SevenNet-0 (machine-learned potential) gives a two-dimensional structure of AlB3N4 (remark: doubtful: the cell and its end members may not have kept one structure) a mixing energy relative to isostructural BN and AlN sheets of 248.1 meV per atom.
PET-OMat-S (machine-learned potential) predicts that a sheet of Al3BN4 (remark: doubtful: the cell and its end members may not have kept one structure) has a mixing energy relative to isostructural BN and AlN sheets of 179.2 meV per atom.